{"compound": "Ta3MoC4", "space_group": "R-3m", "method": "vdW-DF-cx", "mean density of states in a window of roughly ±0.2 eV centred on EF [states/eV per atom]": 0.369}
{"compound": "CoAl4Ni2Cu", "space_group": "P4mm", "method": "r2SCAN", "mean density of states in a window of roughly ±0.2 eV centred on EF [states/eV per atom]": 0.292, "spin polarization ratio near the Fermi energy [%]": 12.05, "Voigt–Reuss–Hill shear modulus [GPa]": 88.28, "VRH Young's modulus [GPa]": 224.8, "single-crystal elastic constant C11 [GPa]": 231.8, "single-crystal elastic constant C12 [GPa]": 137.7}
{"compound": "Sc4InGaN2", "space_group": "P-6m2", "method": "LDA", "mean density of states in a window of roughly ±0.2 eV centred on EF [states/eV per atom]": 0.523}
{"compound": "VWB4", "space_group": "Pmmm", "system": "-2% uniaxial strain along [100]", "method": "HISS+SOC", "mean density of states in a window of roughly ±0.2 eV centred on EF [states/eV per atom]": 0.282, "ΔE vs. the undeformed cell [meV per atom]": 6.740, "σ (uniaxial, tension positive) [GPa]": -13.46}
{"compound": "Sn3S", "space_group": "Pmm2", "system": "(001) in-plane biaxial strain of +2%", "method": "PBEsol", "remark": "doubtful: the k-mesh, or the interpolation on it, may be too coarse", "mean density of states in a window of roughly ±0.2 eV centred on EF [states/eV per atom]": 0.417, "mean Fermi speed [10⁵ m/s]": 6.998}
{"compound": "Ta2W4Mo", "space_group": "R-3m", "system": "+2.4% uniaxial strain along [0001], other dimensions held", "method": "r2SCAN", "mean density of states in a window of roughly ±0.2 eV centred on EF [states/eV per atom]": 0.344, "ΔE vs. the undeformed cell [meV per atom]": 10.31, "σ (uniaxial, tension positive) [GPa]": 8.384}
{"compound": "InB4N3P2", "space_group": "R3m", "method": "WC", "mean density of states in a window of roughly ±0.2 eV centred on EF [states/eV per atom]": 0.083}
{"compound": "FePdNi", "space_group": "Cmcm", "method": "r2SCAN", "mean density of states in a window of roughly ±0.2 eV centred on EF [states/eV per atom]": 0.619, "spin polarization ratio near the Fermi energy [%]": -54.05, "largest atomic spin magnetic moment [Bohr magnetons]": 3.086}